Q: What does r²SCAN give for tetragonal Sc3 Zn4 Zr1 (#123)?
A: The ħω_p (intraband, unscreened) is 3.47 eV, the minimum principal-axis bare plasma energy ħω_p,min is 2.75 eV, the energy of the lowest-lying plasmon is 13.80 eV, the absorptance averaged over the solar spectrum in the opaque limit is 48 %, the VLT (10 nm film) is 25 % and the width of the hyperbolic region is 0.00 eV.

Q: What does r²SCAN give for tetragonal Al4 Au3 Mg1 Sr2 (#115)?
A: The nearest-neighbour bond length d(Au–Al) is 2.56 Å, the nearest-neighbour bond length d(Mg–Al) is 2.73 Å and the nearest-neighbour bond length d(Sr–Al) is 3.38 Å.

Task: estimate the r²SCAN result for rhombohedral AgVO3 (silver vanadium trioxide) (#148).
Answer: electron DOS mass m_de 13 mₑ, conduction band effective density of states N_c at room temperature 1.1e+21 cm^-3, energy difference between the first and second conduction bands 0.11 eV, effective mass of holes 2.4 mₑ, valence-band density-of-states effective mass 4.7 mₑ and valence-band effective DOS at room temperature 2.6e+20 cm^-3

Task: estimate the r²SCAN result for trigonal Au1 Ba6 Ir2 (#162).
Answer: electric field gradient V_zz at Ba 5.72 ×10²¹ V/m², quadrupole asymmetry parameter for barium 0.92, magnitude of the Ba quadrupole coupling constant 32.7 MHz and max. NQR freq. (Ba) 18.5 MHz

Q: What does r²SCAN give for tetragonal Al1 Ga4 La2 Pd3 (#115)?
A: The D(E_F) is 0.53 per eV per atom.

Q: What does r2SCAN+U+rVV10 give for monoclinic Cr1 I8 K3 Rb3 (#12)?
A: The energy above the convex hull is 41 meV atom⁻¹, the D_calc is 3.41 g/cm3 and the energy of formation including the spin-orbit interaction is -1.422 eV/atom.

Q: What does r²SCAN give for tetragonal O1 Pd1 Sc3 (#140)?
A: The position of the reflectivity dip is 400 nm and the reflectance R(λ_dip) is 37 %.

Q: What does r2SCAN+rVV10 give for C18H20Br2N4O6 (P-1)?
A: The electron effective mass is 6.60 mₑ.

Q: What does r²SCAN give for monoclinic K3 Nd1 O6 Sm2 (#12)?
A: The heat of formation is -2.88 eV/atom.

Q: What does r2SCAN+rVV10 give for monoclinic K2 Li2 Te4 U1 (#12)?
A: The electron DOS mass m_de is 6.9 mₑ, the conduction band effective density of states N_c at room temperature is 4.6e+20 cm^-3, the energy distance to the next-lowest conduction band with the same spin orientation is 0.02 eV, the effective mass of holes is 3.1 mₑ, the valence-band density-of-states effective mass is 5.8 mₑ and the valence-band effective DOS at room temperature is 3.5e+20 cm^-3.

Q: What does r²SCAN give for Y2Ga2Al3 (C2/m)?
A: The per-atom electron population of the occupied Y(4d) states is 2.3, the occupied Y 4d band centre relative to E_F is -1.98 eV, the per-atom electron population of the occupied Ga(4s) states is 1.0, the occupied Ga 4s band centre relative to E_F is -6.85 eV, the per-atom electron population of the occupied Ga(4p) states is 2.3 and the occupied Ga 4p band centre relative to E_F is -2.97 eV.

Q: What does r²SCAN give for Y2SiP (Cmcm)?
A: The imaginary dielectric function ε_2 (interband only) at 3 eV is 13 and the imaginary dielectric function ε_2 (interband only) at 5 eV is 8.1.